DFT results

When TiVO4 (Pmn21) is calculated with DFT-PBEsol, the highest spin moment of any atom is 0.630 Bohr magnetons.
We ran DFT-PBE on La2CrAlO6 (No. 148) and found that its highest spin moment of any atom is 2.322 Bohr magnetons.